YAcPdSe2S (space group Cmcm) by r2SCAN -> mass density 7.16 g/cm3, energy above the convex hull of competing phases 11 meV per atom, atomisation energy per atom 5.26 eV atom⁻¹
monoclinic Cr1 Gd3 S6 (space group C2/m) by PBE -> mass density 5.53 g/cm3, energy above the convex hull of competing phases 51 meV per atom, atomisation energy per atom 5.06 eV atom⁻¹
tetragonal Ge4 La3 Pt4 (space group P-4m2) by r2SCAN -> mass density 10.49 g/cm3, energy above the convex hull of competing phases 42 meV per atom, atomisation energy per atom 5.64 eV atom⁻¹, DOS at the Fermi level 0.66 per eV per atom
tetragonal In1 Pt6 Sm1 (space group P4/mmm) by r2SCAN -> mass density 17.54 g/cm3, energy above the convex hull of competing phases 38 meV per atom, DOS at the Fermi level 0.70 per eV per atom
Rb3U3Se2S4 (space group C2/m) by PBE -> mass density 5.97 g/cm3, energy above the convex hull of competing phases 28 meV per atom, atomisation energy per atom 4.54 eV atom⁻¹, DOS at the Fermi level 1.05 per eV per atom
NaLi2Bi (space group Fm-3m) by r²SCAN+rVV10 -> mass density 4.92 g/cm3, energy above the convex hull of competing phases -17 meV per atom, atomisation energy per atom 2.33 eV atom⁻¹
monoclinic Fe1 Fr1 Se2 (space group C2/c) by r²SCAN+rVV10 -> mass density 5.48 g/cm3, energy above the convex hull of competing phases -68 meV per atom
rhombohedral Bi5 Ga4 Pb1 (space group R3m) by r2SCAN -> mass density 7.58 g/cm3, energy above the convex hull of competing phases 32 meV per atom, atomisation energy per atom 2.55 eV atom⁻¹, DOS at the Fermi level 0.17 per eV per atom
ThCr2Si2-type SrPd2Sb2 (space group I4/mmm) by r2SCAN -> mass density 7.60 g/cm3, energy above the convex hull of competing phases 12 meV per atom, atomisation energy per atom 3.83 eV atom⁻¹, DOS at the Fermi level 0.36 per eV per atom
monoclinic SiAs by r2SCAN -> mass density 3.54 g/cm3, energy above the convex hull of competing phases -39 meV per atom, atomisation energy per atom 3.89 eV atom⁻¹; vs observed: density 3.76 g/cm³
rhombohedral Cu3 Fe1 Nd1 O12 Ti3 (space group R-3) by r²SCAN+U -> mass density 5.86 g/cm3, energy above the convex hull of competing phases 14 meV per atom
tetragonal Ag1 Na1 O1 (space group I4/mmm) by r2SCAN -> mass density 4.79 g/cm3, energy above the convex hull of competing phases -39 meV per atom
monoclinic Ag1 Cl5 Li4 (space group C2/m) by r2SCAN -> mass density 2.91 g/cm3, energy above the convex hull of competing phases 16 meV per atom, atomisation energy per atom 3.34 eV atom⁻¹
orthorhombic Mn3 Os1 (space group Cmcm) by r2SCAN -> mass density 10.72 g/cm3, atomisation energy per atom 4.52 eV atom⁻¹, DOS at the Fermi level 0.70 per eV per atom
tetragonal spinel ZnMn2O4 by r²SCAN+U -> mass density 5.24 g/cm3, energy above the convex hull of competing phases -23 meV per atom; vs observed: density 5.18 g/cm³ (hetaerolite)
Zr3B2S2 (space group P-6m2) by r2SCAN -> mass density 5.90 g/cm3, energy above the convex hull of competing phases 37 meV per atom, atomisation energy per atom 6.53 eV atom⁻¹, DOS at the Fermi level 0.15 per eV per atom